Simulation summary

an O vacancy with added S near the interface of HfO2/SiO2 on Si0.75Ge0.25(001) strained to Si (in a-SiO2, 0.1 Å from Si0.75Ge0.25/SiO2 interface 1 at the top Si0.75Ge0.25(001) surface) was studied in HSE06 (remark: one site in one model), where its net spin magnetic moment in charge state 0 equals 0.00 μB, its minimum bond length at the S atom (S–Si bond), charge state 0 equals 2.106 Å and its partial charge of the sulfur atom from intrinsic atomic orbitals, charge state 0 equals -0.40 e.

one N atom on free-standing graphene with a six-carbon vacancy (one hexagon) functionalized with 6 H atoms, one per rim carbon (in the landing configuration) was studied in RPBE-D3(0) on r2SCAN+rVV10 geometries (remark: bonds of the sheet break open), where its total m_spin equals 1 μB.

N on O's site with added H near the interface of amorphous HfO2 on amorphous InGa3Zn2O8 (0.6 Å into the amorphous InGa3Zn2O8 from interface 1) was studied in HSE06 (remark: one site in one model; the passivant doesn't stay bonded at the defect), where its net spin magnetic moment in charge state +2 equals 0.00 μB.

one H atom on suspended 1H-WSe2 monolayer with a closest-spaced top–bottom pair of Se vacancies (TS geometry for crossing the membrane) was studied in RPBE-D3(0) on r2SCAN+rVV10 geometries, where its total m_spin equals 1 μB.

an S-vacancy–2H complex near the interface of an amorphous HfO2 overlayer on monolayer WS2 (z = 1.5 Å into the WS2 monolayer, with z = 0 at interface 1) was studied in HSE06+D3(BJ) (remark: one site in one model), where its net spin magnetic moment in charge state -2 equals 0.00 μB.

interstitial O near the interface of amorphous SiO2 on amorphous InGaZnO4 (1.2 Å into the amorphous InGaZnO4 from interface 1, bonded to 1 In + 1 O at charge +2, bonded to 2 Ga + 1 In at charge -2) was studied in HSE06 (remark: one site in one model; the defect moves or rebonds away from this site), where its net spin magnetic moment in charge state 0 equals 0.00 μB, its minimum bond length at the O atom (O–Ga bond), charge state 0 equals 1.871 Å and its partial charge of the oxygen atom from intrinsic atomic orbitals, charge state 0 equals -0.88 e.

La on Hf's site near the interface of monoclinic HfO2(001) on amorphous SiO2 (in monoclinic HfO2, 0.9 Å from interface 2, at a 7-O coordinated site) was studied in HSE06 (remark: one site in one model), where its net spin magnetic moment in charge state -1 equals 0.00 μB, its minimum bond length at the La atom (La–O bond), charge state -1 equals 2.172 Å and its partial charge of the lanthanum atom from intrinsic atomic orbitals, charge state -1 equals 1.16 e.

Within HSE06, Sc_Hf near the a-HfO2/a-InGaZn4O7 interface (a-HfO2 side, 0.7 Å from interface 1, site with 5 O nearest neighbors) (remark: one site in one model) is found to have a net spin magnetic moment in charge state -1 of 0.00 μB, a minimum bond length at the Sc atom (Sc–O bond), charge state -1 of 1.944 Å and a partial charge of the scandium atom from intrinsic atomic orbitals, charge state -1 of 1.30 e.

Within HSE06, an O vacancy with added F near the interface of amorphous La2O3 on amorphous SiO2 (2.4 Å into the amorphous La2O3 from interface 1) (remark: one site in one model) is found to have a net spin magnetic moment in charge state -1 of 0.00 μB, a minimum bond length at the F atom (F–La bond), charge state -1 of 2.491 Å and a partial charge of the fluorine atom from intrinsic atomic orbitals, charge state -1 of -0.54 e.

a phosphorus vacancy near the interface of Al2O3 with the In-terminated (001) surface of InP (interface 1, upper (001) surface of InP, cation-terminated, adjoining Al2O3: site 8.0 Å within InP, bonded to 4 In) was studied in HSE06 (remark: one site in one model), where its net spin magnetic moment in charge state 0 equals 1 μB, its d(In–In), shortest across the vacancy in the 0 charge state equals 3.20 Å and its largest Hirshfeld-projected spin on any one atom, an In atom, charge state 0 equals 0.29 μB.

Within HSE06, an O vacancy–F complex in the interface region of SiO2 on Si(001), model no. 3 (5.6 Å into the a-SiO2 from interface 1) (remark: one site in one model) is found to have a net spin magnetic moment in charge state +1 of 0.00 μB, a minimum bond length at the F atom (F–Si bond), charge state +1 of 1.765 Å and a partial charge of the fluorine atom from intrinsic atomic orbitals, charge state +1 of -0.46 e.

Within HSE06, interstitial-type O defect near the boundary of non-crystalline Al2O3 on non-crystalline InGaZn4O7 (position 6.7 Å into a-InGaZn4O7 from interface 1, 2 O nearest neighbours at charge +2, 1 Ga + 1 In + 2 Zn nearest neighbours at charge -2) (remark: one site in one model) is found to have a net spin magnetic moment in charge state +1 of 1 μB, a minimum bond length at the O atom (O–O bond), charge state +1 of 1.310 Å, a partial charge of the oxygen atom from intrinsic atomic orbitals, charge state +1 of -0.25 e and a largest Hirshfeld-projected spin on any one atom, an O atom, charge state +1 of 0.54 μB.